crystal & system & functional & remark & result \\
\hline
a free-standing (-101) film of 8 cation layers cut from monoclinic (P21/c) HfO2 & with 2 × (O replaced by 2 F) on each face per 35 Å² cell & r²SCAN+rVV10 & not checked against measurements; the k-mesh can miss a band edge & mean electron affinity χ of the two faces, referenced to the bulk conduction band minimum 4.71 eV \\
substrate-free ZrO$_{2}$ film with a thickness of 5 cation layers, cut parallel to the (111) plane of the polar Pca21 crystal & in-plane lattice biaxially strained by -3%, c is the polar axis, negative face decorated with H⁺ and positive face with OH⁻, each at 1 per 43 Å² & r²SCAN+rVV10 & not checked against measurements; sensitive to the arrangement of H; the k-mesh can miss a band edge & depth of the bulk conduction band minimum below the vacuum level of the positive polar face 2.18 eV; bulk-based EA of the negatively polarized surface 2.26 eV \\
vacuum-separated Hf$_{0.5}$Zr$_{0.5}$O$_{2}$ (001) slab containing 6 cation layers and constructed from the monoclinic structure (space group P21/c) & hafnium and zirconium occupying alternate planes, 4 H$_{2}$O added to each face of the 27 Å² cell & one-shot HSE06 on r²SCAN+rVV10 orbitals and geometries & not checked against measurements; some molecules are loosely bound and turn easily; sensitive to the arrangement of H; the k-mesh can miss a band edge & electron affinity (E$_{vac}$ − bulk E$_{C}$), higher-E$_{vac}$ face 1.99 eV; E$_{vac}$ − E$_{CBM}$(bulk) at the face with the lower vacuum level 0.56 eV \\